Simulation summary

1. amorphous Ta2O5 with 4.7 OH per nm², reaction Ru(PhEt)(Et-chd) → Ru(PhEt)* + Et-chd (Ru(PhEt)(Et-chd) = (1-ethyl-1,4-cyclohexadiene)(ethylbenzene)ruthenium), 1.27 nm² cell: HSE06-D3(BJ)//r2SCAN+rVV10 (remark: r2SCAN+rVV10 missed its lab check on barriers; a lower path may exist; a structure isn't fully relaxed; one patch of a glass that a learned potential made; the saddle may be that of another motion; the slab has a lower form) activation barrier (from the adsorbed state) 2.85 eV, transition-state energy (relative to the separated reactants) 1.15 eV
2. methylated amorphous SiO2 with 2.8 × 10¹⁴ Si-CH3/cm² and 1.4 × 10¹⁴ OH/cm² (SiOCH model), reaction C-H* + RuO4 → C-(RuO4·H)* at a full inhibitor layer of acetic acid (bound by AcOH + OH* → C2H3O2* + H2O; 0.7 per nm²), 1.45 nm² cell: r2SCAN+rVV10 (remark: one patch of a glass that a learned potential made; the slab may have a lower form) reacting H-O distance at the transition state 1.13 Å, reacting O-C distance at the transition state 2.29 Å, reacting C-H distance at the transition state 1.46 Å
3. the reaction Si3H8* → SiH3SiHSiH3* + H* on Si-terminated MnP-type RhSi(011) (axes b < a < c): harmonic transition-state theory on optB88-vdW//rev-vdW-DF2 (remark: the same calculation in rev-vdW-DF2 missed its lab check on barriers; it probably has a faster way to split) log10 of the forward rate constant in s⁻¹ (200 °C) 8.5, log10 of the forward rate constant in s⁻¹ (300 °C) 9.7, log10 of the forward rate constant in s⁻¹ (400 °C) 10.6, log10 of the reaction probability per collision from the gas (300 °C) -1.6
4. zinc blende Al0.75Sc0.25N doped with 16.7% La on the cation sites, stress-free, one quasi-random Al28Sc12La8N48 cell: r2SCAN+rVV10 (remark: not checked against measurements) energy relative to the wurtzite phase 79.7 meV per formula unit
5. surface reaction CCHCHCHC_ads → CCHCHCC_ads + H_ads on single-crystal Ir(211): optB88-vdW//rev-vdW-DF2 (remark: not checked against measurements) reaction energy (each species adsorbed separately) 0.10 eV
6. double S vacancy on adjacent sites of one atomic plane in an isolated puckered SnS monolayer: r2SCAN+rVV10 with spin–orbit coupling (remark: the same atoms are lower as another defect; such values missed their lab check) transition level above valence band (0/-1) 1.39 eV, transition level below conduction band (0/-1) 0.40 eV, transition level relative to the vacuum level (0/-1) -3.57 eV
7. bare W(110), reaction [C5H14NSi]* + HfCl4 → Cl* + [C5H14NSi]HfCl3* at a full inhibitor layer of (dimethylamino)trimethylsilane (bound by SiMe3(NMe2) → SiC5H14N* + ½ H2; 2.0 per nm²), 1.48 nm² cell: optB88-vdW//r2SCAN+rVV10 (remark: not checked against measurements; the top may be a constrained point on the way into the layer) transition-state energy (relative to the separated reactants) 0.35 eV
8. gas-phase reaction TaF(OH)4 → Ta(OH)4 + F: PBE0-D3(BJ) bond dissociation enthalpy at 298 K 585.0 kJ/mol, reaction entropy at 298 K and 1 bar 157 J/(mol K)
9. bimolecular gas-phase exchange PtCl2(CO)2 + BH3 → PtHCl(CO)2 + BH2Cl: ωB97X-D3(BJ) Pt-Cl distance (reacting bond in the first reactant) 2.28 Å, Pt-Cl Mayer bond order (reacting bond in the first reactant) 0.81, Hirshfeld charge on the Pt in the first reactant 0.33 e, B-H distance (reacting bond in the second reactant) 1.20 Å, B-H Mayer bond order (reacting bond in the second reactant) 0.98, Hirshfeld charge on the B in the second reactant 0.18 e
10. a-InGaZnO (In:Ga:Zn = 4:1:1), O atom (bonded to 2 In and 1 Ga at 1.88 to 2.15 Å), defect-free, quenched sample 2: LAK on r2SCAN geometries (remark: such values missed their lab check; a learned potential made the glass) quadrupole coupling C_Q of ¹⁷O 4.52 MHz
11. Si nitride Si-N scission by HF (Si(NH2)2F-NHSiH3 cluster, aqueous phase), 6 further explicit waters, etchant at 1 mol/L, associative path: PBE0-D3(BJ)/SMD//B3LYP-D4 (remark: this method missed its lab check) Gibbs energy of the fourth intermediate relative to the separated reactants (adduct, 25 °C) -69.9 kJ/mol, Gibbs energy of the fifth transition state relative to the separated reactants (H transfer, 25 °C) -44.2 kJ/mol, Gibbs energy of the fifth intermediate relative to the separated reactants (adduct, 25 °C) -40.0 kJ/mol, Gibbs energy of the sixth transition state relative to the separated reactants (H transfer, 25 °C) -33.8 kJ/mol, Gibbs energy of the sixth intermediate relative to the separated reactants (adduct, 25 °C) -29.4 kJ/mol, Gibbs energy of the seventh transition state relative to the separated reactants (Si-N breaks, 25 °C) -11.7 kJ/mol
12. reaction SiCl* → Cl* + Si* on Ru/Si-terminated CsCl-type RuSi(110): harmonic transition-state theory on rev-vdW-DF2 (remark: this method missed its lab check on barriers) log10 of the forward rate constant in s⁻¹ (200 °C) 3.9, log10 of the forward rate constant in s⁻¹ (300 °C) 5.4, log10 of the forward rate constant in s⁻¹ (400 °C) 6.5, log10 of the backward rate constant in s⁻¹ (300 °C, per site at unit coverages) 11.2